First-principles data

We ran r2SCAN+rVV10 on Rb5Mo6As3S3 (P-6m2) (no spin) and found that its density is 5.18 g/cm³, its cohesive energy is 4.03 eV/atom and its states at Fermi level is 0.199 per eV per atom.

When W3B (tungsten boride) (No. 62) (NSP calculation) is calculated with r²SCAN, the shear modulus is 147 GPa and the Young's modulus is 383 GPa.

When a (211)-oriented surface of ZrNbOs2 intermetallic (No. 225) is calculated with r²SCAN, the work function is 3.85 eV.

We ran r²SCAN on Ag4Mg2Ni3O8 (silver magnesium nickel oxide) (No. 10) and found that its volume is 11.5 Å³/atom.

When CsK4Br5 (cesium potassium bromide) (No. 129) is calculated with r2SCAN+rVV10, the volume is 37.7 Å³/atom.

We ran DD-r2SCANH on MgSO4 (Pnma) and found that its calculated band gap is 10.57 eV.

We ran rev-vdW-DF2 on AuGaCl4 (gold gallium chloride) (No. 2) and found that its magnetic moment is 0.00 μB/atom.

We ran r2SCAN+U on Li9V15O32 (lithium vanadium oxide) (No. 2) and found that its formation energy is -2.48 eV/atom.